Computed values

Li4SrSe2I2 (space group P4/mmm), neutral vacant iodine site (8-fold site), 36 atoms per supercell, pure elements as reference | DFT (PBEsol) | defect formation enthalpy ΔHf: 3.74 eV
ordered BaI1.25Cl0.75 (space group Pm) | r2SCAN meta-GGA | compression modulus: 24 GPa